Calculated properties

bare wurtzite ZnO(10-10), surface O atom (bonded to 3 Zn, and to Zn of the adsorbate; level with the adsorbate-free surface's top heavy atom) beside the adsorbed product of the step ZnEt2 → ZnEt* + Et*, coverage 0.75 per nm²
functional: r2SCAN ΔSCF on r2SCAN+rVV10 geometries
remark: its lab check passed, but had no case like this; the product may have lower forms
O 1s BE (vs. E_vac of the adsorbate-free surface, one-point calibration to experiment): 535.42 eV
EB(O 1s) − EB(substrate O 1s): -0.04 eV
O 1s initial-state shift vs. the substrate line: -0.10 eV
O 1s final-state shift vs. the substrate line: 0.06 eV

α-cristobalite SiO2(101) with 4.9 single silanols per nm², O atom (in C4H13N2O3Si; bonded to H and O; accepting an H bond from O, donating an H bond to O) of the adsorbed product of the step O-SiH(NMe2)2* + O3 → O-SiH(NMe2)(NMeCH2-OOOH)* (earlier: SiH(NMe2)3 binds at O-H and loses NMe2 as HNMe2), coverage 0.61 per nm²
functional: r2SCAN ΔSCF on r2SCAN+rVV10 geometries
remark: its lab check passed, but had no case like this; the product may have lower forms; less sure, as electrons probably drifted into a level that the hole pulls down
O 1s BE (vs. E_vac of the adsorbate-free surface, one-point calibration to experiment): 539.39 eV
EB(O 1s) − EB(substrate O 1s): 1.42 eV
O 1s final-state shift vs. the substrate line: -0.36 eV

surface-hydroxylated m-HfO₂(001) (7.6 OH_br/nm²), surface O atom (bonded to H and 2 Hf; accepting an H bond from O, donating an H bond to O; 0.2 Å below the adsorbate-free surface's top heavy atom) beside reacted hexafluoroacetylacetone (enol) (split into C5HF6O2 (on Hf) and H (on O)), coverage 0.95 per nm²
functional: r2SCAN ΔSCF on r2SCAN+rVV10 geometries
remark: its lab check passed, but had no case like this; other products may be lower
O 1s BE (vs. E_vac of the adsorbate-free surface, one-point calibration to experiment): 536.53 eV
EB(O 1s) − EB(substrate O 1s): 1.22 eV
O 1s initial-state shift vs. the substrate line: 0.43 eV
O 1s final-state shift vs. the substrate line: 0.79 eV